According to MACE-MPA-0 (machine-learned potential), ordered TiPtNiIn0.5Al0.5 (P-4m2) (at 9 GPa) (remark: without LO-TO splitting) has a highest Γ-point phonon frequency of 351 cm^-1.